the aqueous cleavage of the B-N bond of B(OH)2-NHSiH3 (a cluster model of SiBN) by OH⁻, 3 further explicit waters, etchant at 1 mol/L, associative path by ωB97M-V/SMD//B3LYP-D4 (remark: this method missed its lab check) -> gas-phase electronic component of the free-energy barrier at 25 °C -59.5 kJ/mol, contribution of implicit solvation to the free energy of activation at 25 °C 55.9 kJ/mol, ZPE contribution to ΔG‡ at 25 °C 6.1 kJ/mol, thermal enthalpy part of the Gibbs energy barrier at 25 °C -2.8 kJ/mol, entropic contribution (−TΔS‡) to the Gibbs free energy of activation at 25 °C 58.3 kJ/mol
Si–N bond cleavage by HF together with H3O⁺ in the silicon nitride cluster model Si(NH2)2F-NH2 in aqueous solution, 3 further explicit waters, etchant at 1 mol/L, its parts already together, associative path by ωB97M-V/C-PCM//B3LYP-D4 (remark: this method missed its lab check) -> G_rel of the reactant complex (RC) at 25 °C, with the infinitely separated reactants set to zero -25.9 kJ/mol, Gibbs activation energy ΔG‡ of TS1 measured from the separate reactants (3 H transfers with formation of the Si-F bond, 25 °C) -13.5 kJ/mol, G(first intermediate, adduct) − G(separated reactants) at 25 °C -121.2 kJ/mol, relative Gibbs energy of the adduct INT2 (25 °C, separated reactants as zero) -120.1 kJ/mol, Gibbs free energy change ΔG on going from the separated reactants to the second TS (Si–O bond formation) at 25 °C -91.6 kJ/mol, Gibbs free energy of the third intermediate (adduct) relative to the separated reactants at 25 °C -119.5 kJ/mol
amorphous InGaZnO4 generated with a cooling rate of 270 K/ps, In atom (bonded to 5 O; 3.99 Å from the defect) at an O vacancy (charge 0; the missing O was bonded to 2 In and 1 Zn; nearest metals Zn at 1.7 Å, In at 1.8 Å, In at 2.3 Å, Ga at 3.2 Å and Ga at 3.2 Å) by HSE06 on r²SCAN geometries (remark: such values missed their lab check, which had only other elements; a learned potential made the glass) -> ¹¹⁵In quadrupole coupling C_Q (eQV_zz/h) 215 MHz
oxygen interstitial in an amorphous HfO2 capacitor stack with Pt(111) electrodes, 1.7 Å from the electrode's outer plane at interface 1, 9.9×10¹³ per cm² by DFT (r2SCAN) (remark: one site in one model; the defect moves or rebonds away from this site; includes a wider rearrangement of the stack; only its sign was checked against measurements) -> ΔΦe, positive for increasing effective work function -0.07 eV
amorphous In-Ga-Zn-O (In:Ga:Zn = 2:3:1), O atom (bonded to 2 Ga and 1 Zn; 2.68 Å from the defect) at an O vacancy (charge +2; the missing O was bonded to 1 In and 2 Ga; nearest metals Ga at 2.2 Å, In at 2.3 Å, Ga at 2.4 Å, Ga at 3.4 Å and Zn at 3.5 Å) by DFT (r2SCAN) (remark: such values missed their lab check; a learned potential made the glass) -> ¹⁷O quadrupole coupling constant (C_Q) 4.81 MHz, EFG asymmetry parameter η 0.60
hexagonal La2O3 in P-3m1, interstitial H, net spin 1 μB at charge 0 and 0 μB at charge -1, in a metastable form at charge 0 by HISS (remark: one charge is never the lowest (negative U); such values missed their lab check) -> emission FWHM at 0 K for electron capture in charge state 0 0.53 eV
tetragonal (P42/nmc) HfO2 with Ti on 6.25% of the cation sites, stress-free, one quasi-random Hf30Ti2O64 cell by r²SCAN+rVV10 (remark: not checked against measurements; the tetragonal cell is distorted, and is tetragonal only on average) -> calculated Eg (counting any defect levels) 3.86 eV
TiSi2 (titanium disilicide) in Fddd, off-center substitutional B at the Ti site, with a the shortest axis and c the longest by PBEsol + defect scattering theory (remark: not checked against measurements; another form has nearly the same energy) -> Tr(Δρ0)/(3c) (c → 0) 25.4 μΩ cm per at.%
amorphous SiO2 with 4.1 OH per nm², C atom (in a molecule with no bond to the surface; bonded to 3 H and C) of intact adsorbed RuCpEt(CO)2, coverage 0.69 per nm² by r²SCAN+rVV10 (remark: one small patch, and a learned potential made the glass; the surface is metastable, as it has a lower form) -> smallest bonded C–H distance 1.09 Å, maximum bond distance r_max(C–H) 1.10 Å, carbon–carbon bond length 1.52 Å, Δz above the uppermost heavy atom of the adsorbate-free surface 1.4 Å
slab model of the orthorhombic Pca21 HfO2 (011) surface (free-standing, 8 cation layers), polar axis c, 1×2 cell, with 3 × (F⁻ added on the positive face and O replaced by F on the negative face) per 74 Å² cell by r²SCAN+rVV10 (remark: not checked against measurements; includes the effect of the field from its faces' net charge; it may have no barrier to the lower form; rough, as the bare film leaves this phase; only metastable) -> total-energy change from the pristine slab per charge pair introduced at the surfaces, with HF as reactant and H2O as product (negative = exothermic) -2.419 eV
Ag (metallic silver) in Fm-3m, in shear on (111) along [11-2], other stresses relaxed by DFT (r2SCAN) -> min. phonon freq. (12.2% shear strain, small-supercell q-points, excl. Γ acoustic modes, imaginary if < 0) 1.13 THz
reaction cyclo[CH(Si)CHCHCHCH]* → (Cp)* + Si* on Ni/Si-terminated NiSi(111) by harmonic transition-state theory on rev-vdW-DF2 (remark: this method missed its lab check on barriers) -> log10 of the rate constant of the forward reaction in s⁻¹ at 200 °C 10.1, log10 of the rate constant of the forward reaction in s⁻¹ at 300 °C 10.8, log10 of the rate constant of the forward reaction in s⁻¹ at 400 °C 11.3, log10 kb (s⁻¹ per site, unit coverages) at 300 °C 5.6
wz-ZnO, (0001) film at -1% biaxial strain, single domain by DFT (LDA) (remark: not checked against measurements) -> piezoelectric constant e33 1.21 C/m2, piezoelectric constant e31 -0.77 C/m2, piezoelectric constant e15 -0.57 C/m2, e31,f -1.37 C/m2
surface reaction Ru(CH3NC(CH3)NCH2)_ads → Ru_ads + CH3NC(CH3)NCH2_ads on Ru(0001) by optB88-vdW//rev-vdW-DF2 (remark: this method puts whole depositions too far uphill) -> surface reaction energy ΔE, each adsorbate in its own cell -0.25 eV
β-gallium sesquioxide, Cl_{O}–N_{O} complex, charge 0, on the O site with 3 Ga at 1.84 to 1.94 Å and the O site with 4 Ga at 1.87 to 2.07 Å, atom: N with 4 Ga at 1.87 to 1.96 Å, part of the defect by HSE06 ΔSCF on r²SCAN geometries (remark: such values missed their lab check) -> N 1s XPS chemical shift vs. N on the O site (q = -1) 0.71 eV
amorphous Al2O3 with 7.2 OH groups/nm², surface O atom (bonded to H and Al, and to Sn of the adsorbate; 0.2 Å below the adsorbate-free surface's top heavy atom) beside intact adsorbed SnCl4, coverage 0.90 per nm² by r²SCAN ΔSCF on r²SCAN+rVV10 geometries (remark: its lab check passed, but had no case like this; one small patch, and a learned potential made the glass; the surface is metastable, as it has a lower form) -> O 1s core-electron binding energy (CEBE) from the adsorbate-free substrate's vacuum level on a scale anchored to one measured line 537.52 eV, O 1s binding energy shift relative to the substrate peak 1.49 eV, initial-state contribution to the O 1s core-level shift relative to the substrate peak 1.13 eV, final-state term of ΔEB(O 1s) relative to the substrate peak 0.36 eV